Calculated properties

reaction Sc(cyclo[CCHCHCHCH])Cp2* → ScCp2* + cyclo[CCHCHCHCH]* on Sc/Si-terminated ScSi(010) (axes c < a < b) by rev-vdW-DF2 (remark: this method puts whole depositions too far uphill; an adsorbate's ring lies on the surface, and has nearly left its metal) => ΔE_rxn (species adsorbed separately) 0.13 eV
elementary step H2O2* → OOH* + H* on EtCp-covered Mo(110) (2.3 EtCp nm⁻²), in-plane cell area 1.75 nm² by harmonic transition-state theory on RPBE//rev-vdW-DF2 (remark: any barrier to entering the layer is left out; only an estimate, as no saddle converged; may be too fast, as any rise to the separated fragments isn't counted) => log10 of the reactive sticking coefficient at 300 °C, neglecting site blocking by the layer -4.8
reaction Ti(N(CH3)2)2Cl2* → Ti(N(CH3)2)Cl2* + N(CH3)2* on Si-terminated C49-TiSi2(021) (axes a < c < b) by harmonic transition-state theory on RPBE//rev-vdW-DF2 (remark: the reactant is unbound in this method, so this means little) => log10 of the forward rate constant in s⁻¹ at 200 °C 8.5, log10 of the forward rate constant in s⁻¹ at 300 °C 9.3, log10 of the forward rate constant in s⁻¹ at 400 °C 9.8
GaAl7N8 in Cm, Mn on Ga's site, an ordered alloy, with the pure elements as reservoirs by rev-vdW-DF2 with HSE06 band edges (remark: not checked against measurements) => formation energy with the Fermi level at midgap 1.65 eV, ground-state defect charge for E_F − E_V = E_g/2 0.00 e
gaseous InH2(NHtBu), name: (tert-butylamido)dihydridoindium by G0W0@ωB97X-D3(BJ)//ωB97X-D3(BJ) (remark: not checked against measurements) => BE of occupied level 14 (levels counted from the highest, degeneracies grouped) 24.2 eV, BE of occupied level 15 (levels counted from the highest, degeneracies grouped) 24.5 eV, BE of occupied level 16 (levels counted from the highest, degeneracies grouped) 27.0 eV
Cl on O's site in amorphous In-Ga-Zn oxide (In:Ga:Zn = 3:1:1), at an O site originally bonded to Ga at 1.83 Å, In at 2.07 Å, In at 2.20 Å, Fermi level at the conduction band minimum, against ½Cl2 and ½O2 by HSE06 (relaxed in HSE06) (remark: a learned potential made the glass; not checked against measurements; one site in one model; includes a lasting rearrangement of the glass) => E^f (q = +1) 0.69 eV
lone Cu ad-atom on Ag(100) by transition-state theory on r2SCAN+rVV10 (remark: this method missed its lab check on barriers) => single-path hopping rate in the most favorable direction at 25 °C 2.6 s⁻¹, single-path hopping rate in the most favorable direction at 100 °C 730 s⁻¹, single-path hopping rate in the most favorable direction at 250 °C 440000 s⁻¹, single-path hopping rate in the most favorable direction at 400 °C 1.6e+07 s⁻¹
wurtzite AlN alloyed with Zn and Sn at 25% and 25% of the cation sites, respectively, zero pressure, single Al24Zn12Sn12N48 SQS realization, uniform (no nucleation or domain walls) switching through the layered hexagonal structure by r²SCAN (remark: the same calculation in r2SCAN+rVV10 missed its lab check; real films switch at far lower fields) => intrinsic coercive field from the maximum slope of the switching path, forward 30.2 MV/cm, intrinsic coercive field for backward switching, from the steepest slope of the energy path 30.7 MV/cm
α-cristobalite SiO2(101) surface with 4.9 single silanols/nm², etch step (*O)HfF3 + H2O(g) → *OH + HfF3(OH)(g) (H2O breaking the last Hf-O back bond; once the site has reacted with 2 HF; Hf in place of the reacting Si atom; the site also has a dative bond to *OH), simulation cell of 1.63 nm² by HSE06-D3(BJ)//r2SCAN+rVV10 (remark: the reference surface relaxed to a lower form; the saddle covers only part of the step) => computed HOMO–LUMO gap of the thin slab at the transition state, including surface states 7.28 eV
Si in Fd-3m, substitutional Ir on the Si site at the 90° Shockley partial dislocation, Burgers vector 1/6⟨112⟩, line along ⟨110⟩, glide plane (111), core structure: glide set, with the single-period reconstruction, one defect per 15.4 Å of line by dielectric-dependent r2SCAN hybrid on r2SCAN geometries (remark: the same calculation in r2SCAN missed its lab check) => binding energy to the dislocation (positive = attractive) for a mid-gap Fermi level, charge state -1 at the core and +1 in the bulk 1.16 eV
InGaZnO4 in P2/m, substitutional Li on the Zn site neighboring substitutional Mg on the Zn site, Ga/Zn row ordering, q = +1, S = 1, near-Cs symmetry by DD-PBE0 on HSE06 geometries => total gallium spin population -0.03 electrons, total indium spin population -0.01 electrons, total lithium spin population -0.01 electrons, total magnesium spin population 0.00 electrons, total oxygen spin population 2.04 electrons, total zinc spin population 0.00 electrons
chemisorbed atomic I on an Ru(0001) surface carrying 1.9 × 10¹⁴ cyclohexa-1,3-diene molecules per cm², 1.59 nm² cell, chd: 1,3-cyclohexadiene by r2SCAN+rVV10//rev-vdW-DF2 (remark: the same calculation in rev-vdW-DF2 missed its lab check on clean surfaces) => adsorption energy E_ads (negative = bound) -3.63 eV
the aqueous equilibrium [Co(C2H4NO2)2(H2O)2] + C2H4NO2⁻ ⇌ [Co(C2H4NO2)3]⁻ + 2 H2O, ligand, in any protonation state: glycinate by LC-ωPBE-D3(BJ)/SMD//B3LYP-D4 with no outer waters (remark: the same calculation in ωB97M-V/SMD missed its lab check; the method's mean absolute error on like measurements is 10.4 log units) => log10 of the stability constant at 25 °C 10.7
wurtzite AlN, substitutional B on the Al site neighboring substitutional Sc on the Al site, charge -1, spin 1/2, about C1 symmetry, nucleus: N with 4 Al at 1.88 to 1.93 Å, 3.54 Å from the atom with the most spin by r2SCAN on HSE06 geometries (remark: in a test radical the isotropic part was over 25% off the all-electron value) => ¹⁴N isotropic hyperfine coupling constant 34.5 MHz, ¹⁴N anisotropic hyperfine constant b (A∥ = a + 2b) 1.56 MHz
the reaction CH3* → CH2* + H* on Al-terminated Al3Ti(110) precovered with 8.6 CH3 per nm², 1.4 nm² cell by harmonic transition-state theory on r2SCAN+rVV10//rev-vdW-DF2 (remark: the same calculation in rev-vdW-DF2 missed its lab check on clean surfaces' barriers; the surface itself rearranges; the layer rearranges into a lower form than its reference; an adsorbed state may be short-lived; the layer has a lower arrangement that the search missed; the layer is metastable; only an estimate, as no saddle converged; may be too fast, as any rise to the separated fragments isn't counted) => log10 of the reverse rate constant in s⁻¹ at 300 °C, per site at unit coverages 1.4
BaF2(111), reaction Ba(C2H5)2* → Ba vacancy + Ba(C2H5)2(g) at a top Ba atom (originally bonded to 7 F), surface area of 1.48 nm² per cell by rev-vdW-DF2//r2SCAN+rVV10 (remark: not checked against measurements) => etch product desorption energy 4.80 eV